B1 MgTe (001) (film 17.9 angstroms in thickness) was studied in PBE+D3, where its electron affinity equals 4.3 eV.

Within DFT (r2SCAN), M'-LuO4Ta (010) (film 5.4 angstroms in thickness) is found to have an electron affinity of 2.9 eV.

Within HSE06@PBE, ilmenite-type GeMgO3 (11-20) (space group R-3) (film 7.4 angstroms in thickness) is found to have an electron affinity of 3.9 eV.

A sheet of Bi3SbTe6 (space group Pm) (1 layer) was studied in HSE06@PBE, where its electron affinity equals 4.1 eV.

Within DFT-PBEsol, InN2Sc (11-20) (space group R-3m) (film 9.9 angstroms in thickness) is found to have an electron affinity of 4.0 eV.

Within DFT-PBEsol, the (110) surface of In2NP (space group Pmc21) (10.0 Å film) is found to have an electron affinity of 4.6 eV.

Within hybrid DFT (HSE06), Cd3S2Se (11-20) (space group P3m1) (film 6.4 angstroms in thickness) is found to have an electron affinity of 3.8 eV.

A sheet of Bi5SbTe9 (space group Cm) (2 layers) was studied in r2SCAN+D4 (remark: doubtful), where its electron affinity equals 4.3 eV.

Within HSE06@PBE, HgMgTe2 (11-20) (space group R3m) (film 6.9 angstroms in thickness) is found to have an electron affinity of 3.7 eV.

A 2D sheet of SSeW (space group P-3m1) (layer count 1) was studied in HSEsol (remark: doubtful), where its electron affinity equals 3.2 eV.

C4Si3Sn (11-20) (space group P3m1) (film 8.0 angstroms in thickness) was studied in DFT (LDA), where its electron affinity equals 4.9 eV.

Neutral Se on the Cd site (site 2 of 2) in a sheet of AsCd2PSe6 (30-site supercell) was studied in DFT (r2SCAN) (remark: doubtful), where its electron affinity equals 4.9 eV.

A 2D sheet of tetradymite-type Bi2Se2Te (2 monolayers) was studied in HSE06@PBE, where its electron affinity equals 4.6 eV.

The (11-20) surface of InAlPSb (space group R3m) (4.3 Å film) was studied in HSE06@PBE, where its electron affinity equals 3.4 eV.

Experimentally, HfO2 (phase not stated) has an electron affinity of 2.5 eV. Within rev-vdW-DF2, polar orthorhombic HfO2 (100) (space group Pca2_1) (film 10.5 angstroms in thickness) is found to have an electron affinity of 3.2 eV.

Within DFT-PBEsol, MgO2Zn (11-20) (space group R3m) (film 9.8 angstroms in thickness) is found to have an electron affinity of 3.4 eV.